Simulation summary

| crystal | system | theory | remark | energy of reaction for the conversion [eV] |
|---|---|---|---|---|
| adsorbate-free m-ZrO<sub>2</sub>(-111) | reaction Zr* + 2 Al(C2H5)3(g) → [2 Al in Zr's place, with 2 C2H5 adsorbed]* + Zr(C2H5)4(g) at a top Zr atom (originally bonded to 6 O), 1.33 nm² cell | r2SCAN+rVV10 | not checked against measurements; a state may be metastable | -0.82 |
| bare α-Al2O3(0001) | reaction Al* + GeCl4(g) → [1 Ge in Al's place, with 1 Cl adsorbed]* + AlCl3(g) at a top Al atom (originally bonded to 3 O), 1.37 nm² cell | rev-vdW-DF2//r2SCAN+rVV10 | not checked against measurements | -0.24 |
| clean Cu<sub>2</sub>O(111) surface | reaction Cu* + HfCl4(g) → [1 Hf in Cu's place, with 3 Cl adsorbed]* + CuCl(g) at a top Cu atom (originally bonded to 1 O), 1.24 nm² cell | r2SCAN+rVV10 | not checked against measurements; a state may be metastable | -1.41 |
| amorphous SiO2 with 1.4 free OH per nm² | reaction Si* + 2 AlCl3(g) → [2 Al in Si's place, with 2 Cl adsorbed]* + SiCl4(g) at a top Si atom (originally bonded to 4 O), 1.45 nm² cell | rev-vdW-DF2//r2SCAN+rVV10 | not checked against measurements; a state may be metastable; another Si also takes a fifth neighbour, which the equation doesn't show; one patch of a glass that a learned potential made; the site is in a strained three-membered ring; the surface is metastable, as it has a lower form | -2.24 |
| bare rutile TiO2(110) | reaction Ti* + GeCl4(g) → [1 Ge in Ti's place]* + TiCl4(g) at a top Ti atom (originally bonded to 5 O), 1.15 nm² cell | rev-vdW-DF2//r2SCAN+rVV10 | not checked against measurements; sensitive to the slab's thickness | 0.92 |